{"compound": "Zn₂GaPN₄ (100)", "space_group": "I-4", "system": "8.9 Å film", "method": "HSE06", "calculated smallest valence-to-conduction band gap at the same k-point [eV]": 1.829}
{"compound": "Mg₅In₂Ga", "space_group": "I4/mmm", "method": "PET-OMAD-S (machine-learned potential)", "atomic volume [Å³ per atom]": 21.3}
{"compound": "ZnGa₂S₂Te₂", "space_group": "P1", "system": "V(Zn)⁰ defect, 35-atom cell, from the pure elements", "method": "GGA-PBEsol", "ΔE_f [eV]": 1.98}
{"compound": "InAl₃AsSb₃ (010)", "space_group": "Cm", "system": "10.8 Å film", "method": "HSEsol", "electron affinity [eV]": 4.18}